First-principles data

Σ = 13 (320)[001] symmetrical tilt grain boundary decorated with boron in face-centred cubic Cu, at interstitial sites, 1.45 atoms nm⁻² of solute / r²SCAN / shortest boron-copper distance: 2.08 Å / net Bader charge of the B solute atom: -0.36 e / Δδ$_{n}$ (normal expansion, relative to clean GB): 0.06 Å